formula  symmetry  case  functional  remark  result
orthorhombic MgSeO4  Cmcm  lattice fixed to that of MgMoO4  HSE06+BSE  -  electron–hole binding energy of the lowest direct excitonic state 1.801 eV; refractive index at λ = 589 nm from the Bethe–Salpeter equation 1.733
hexagonal Ta3AlB8  P6/mmm  -  HSE06  -  calculated energy gap 0.00 eV
rhombohedral CaCd3Ru2Zn6  R3m  -  PET-OMAD-S (machine-learned potential)  -  mean atomic volume 16.2 Å3/atom
Cu2GeSSe2  Imm2  -  PET-MAD-S 1.6 (machine-learned potential)  without LO-TO splitting  ω_max(Γ) 299 cm^-1